AgHg2BSe4 (I-4, #82), (001) in-plane biaxial strain of -0.8% / r²SCAN / strain normal to the (001) plane: 1.095 %
ordered Hf1.5Ti0.5Rh (P4mm, #99), (001) in-plane biaxial strain of -2.25% / r²SCAN / strain normal to the (001) plane: 2.918 %
K2HgSnSe4 (I-42m, #121), (001) in-plane biaxial strain of +3% / HSE06 / strain normal to the (001) plane: -0.509 %
ordered Sn0.5Si0.5O2 (I-4, #82), (001) in-plane biaxial strain of +3% / HSE06 / strain normal to the (001) plane: -2.280 %
Ti4Ni4In2BiSb (I-4, #82), (001) in-plane biaxial strain of -0.5% / HSE06 / strain normal to the (001) plane: 0.376 %
NbRh2Hg (I4/mmm), +1% biaxial strain in the (001) plane / r²SCAN / strain normal to the (001) plane: -1.210 %
β-beryllium monoxide, (001) in-plane biaxial strain of +2.4% / r²SCAN / strain normal to the (001) plane: -0.975 %
ordered Sn0.125Ge0.125Si0.75 (P-42m, #111), (001) in-plane biaxial strain of +1.2% / r²SCAN / strain normal to the (001) plane: -0.914 %